Simulation summary

## Mo((CH₃)₃CN)2Cl₂(ads) → Mo((CH₃)₃CN)Cl₂(ads) + (CH₃)₃CN(ads) on the Mo(110) surface precovered with 11.4 O atoms per nm², 1.75 nm² cell
rev-vdW-DF2 results
remark: this method missed its lab check on clean surfaces' barriers; the layer has a lower arrangement that the search missed; the layer rearranges into a higher form than its reference, and a lower one may exist; the clean surface was searched harder than the layer
energy of the transition state less that on the clean surface, both relative to the gas: 4.02 eV

## slab model of the tetragonal ZrO₂ (101) surface (P42/nmc, free-standing, 6 cation layers), indexed on a 3.6 × 3.6 × 5.2 Å cell, bare, doped with 2 Sm for Zr and 1 O vacancy per 45 Å² cell, dopants in the outermost cation layer
r2SCAN+rVV10 results
remark: not checked against measurements
solution energy (taking up bixbyite Sm2O3 and giving off monoclinic ZrO2): -0.784 eV per Sm
change on doping in the vacuum-level step (face near the dopants minus far face): -0.59 eV

## Al(C₂H₅)Br₂(ads) → AlBr₂(ads) + C₂H₅(ads) on Al-terminated ZrAl3-type ZrAl₃(110)
harmonic transition-state theory on optB88-vdW//rev-vdW-DF2 results
remark: the same calculation in rev-vdW-DF2 missed its lab check on barriers; the saddle is mainly another motion than the bond's breaking
log10 of the forward rate constant in s⁻¹ (200 °C): 8.6
log10 of the forward rate constant in s⁻¹ (300 °C): 9.2
log10 of the forward rate constant in s⁻¹ (400 °C): 9.7
log10 of the backward rate constant in s⁻¹ (300 °C, per site at unit coverages): 10.7
log10 of the reaction probability per collision from the gas (300 °C): 0.0

## Er-doped polar orthorhombic HfO₂ (Pca2₁) with Er on 6.25% of cation sites and charge-compensating vacancies on 1.56% of O sites, (111) film at +2% biaxial strain, one quasi-random Hf30Er2O63 cell, uniform polarization reversal through the tetragonal structure
HSE06 on r2SCAN+rVV10 geometries results
remark: not checked against measurements; the tetragonal structure is distorted
switching barrier: 47.5 meV per formula unit

## a-Si₃N₄ whose surface holds 4.3 F and 4.3 NH per nm², Cl atom (bonded to Al; accepting an H bond from N) of intact adsorbed AlMe2Cl, coverage 0.86 per nm²
r2SCAN on r2SCAN+rVV10 geometries results
remark: one small patch, and a learned potential made the glass; the surface is metastable, as it has a lower form
Bader charge of Cl (ground state): -0.82 e
Bader charge of Cl (with the core hole, counting its charge): 0.00 e
adsorbate's gain of Bader electrons with the core hole (which overstates the charge transfer): 0.10

## amorphous LaAlO₃ with one added Co atom, charge 0, mean over cells' lowest sites
r2SCAN meta-GGA results
remark: this method missed its lab check; a learned potential made the glass
distance from Co to its nearest atom: 1.85 Å

## sinoite (disilicon dinitride oxide), (V_O–Al_Si) defect complex, charge -1, C1 symmetry
RPBE at r2SCAN's lattice results
mean distance from Al to 3 N neighbours (for the defect's Al): 1.869 Å

## a-In–Ga–Zn–O with cation ratio In:Ga:Zn = 2:3:1, Ga atom (bonded to 4 O; to 5 O without the defect; 2.77 Å from the defect) at interstitial H (charge -1; as a hydroxyl; nearest metals In at 2.6 Å, Ga at 2.6 Å, In at 2.7 Å, Ga at 2.8 Å and In at 2.8 Å)
HSE06 on r2SCAN geometries results
remark: such values missed their lab check; a learned potential made the glass; metals trap two of the electrons, and in HSE06 such forms are almost never as stable as charge +1; includes a lasting rearrangement of the glass
quadrupole coupling C_Q of ⁷¹Ga: 26.8 MHz

## amorphous SiO2 on amorphous InGaZnO4 (model 2), O vacancy with added 2 F (charge 0; 1.8 Å into the amorphous SiO2 from the interface; nearest its centre are F at 1.0 Å, Si at 1.6 Å and F at 1.8 Å) in a stack
PBEsol on HSE06 geometries results
remark: atoms' shifts narrowly missed their lab check; one small model of the interface
initial-state O 1s binding-energy shift caused by the defect (one atom 3.5 Å from the defect's centre): -0.02 eV
initial-state O 1s binding-energy shift caused by the defect (one atom 3.6 Å from the defect's centre): 0.04 eV
initial-state O 1s binding-energy shift caused by the defect (one atom 3.8 Å from the defect's centre, the 3rd highest in value of 3 sorts there): -0.42 eV
initial-state O 1s binding-energy shift caused by the defect (one atom 3.8 Å from the defect's centre, the 2nd highest in value of 3 sorts there): -0.03 eV
initial-state O 1s binding-energy shift caused by the defect (one atom 3.8 Å from the defect's centre, the highest in value of 3 sorts there): 0.55 eV
initial-state In 3d binding-energy shift caused by the defect (one atom 4.4 Å from the defect's centre): 0.28 eV

## (101)-oriented α-cristobalite SiO₂ with 2.4 O–TMS and 2.4 OH surface groups per 100 Å², band of the antisymmetric deformation of CH3 bonded to Si (4 modes per cell) at the reacting site before the step O-H* + SiMe3(NMe2) → O-SiMe3* + HNMe2, 1.6 nm² cell
rev-vdW-DF2 results
remark: not checked against measurements; one of several forms of this termination
infrared intensity (per cell, field normal to the surface): 2.9 km/mol

## gaseous TaF5(NCMe), name: (acetonitrile)pentafluorotantalum
G0W0@ωB97X-D3(BJ)//ωB97X-D3(BJ) results
remark: not checked against measurements
binding energy of occupied level 7 (counted from the highest, with levels of like energy grouped): 16.3 eV
binding energy of occupied level 8 (counted from the highest, with levels of like energy grouped): 16.8 eV
binding energy of occupied level 9 (counted from the highest, with levels of like energy grouped): 17.6 eV
binding energy of occupied level 10 (counted from the highest, with levels of like energy grouped): 17.6 eV
binding energy of occupied level 11 (counted from the highest, with levels of like energy grouped): 19.2 eV
binding energy of occupied level 12 (counted from the highest, with levels of like energy grouped): 26.6 eV

## otherwise Cl-passivated Ge(001)-2×1 surface, reaction GaCl3(g) → GaCl2* + Cl* (dissociative adsorption) at the two atoms of one dimer (bare Ge and bare Ge), 2.56 nm² cell
HSE06-D3(BJ)//r2SCAN+rVV10 results
remark: r2SCAN+rVV10 missed its lab check on barriers; a higher saddle may lie on the way; a lower path may exist; the saddle covers only a later part of the step; the saddle covers only part of the step
reverse barrier: 0.11 eV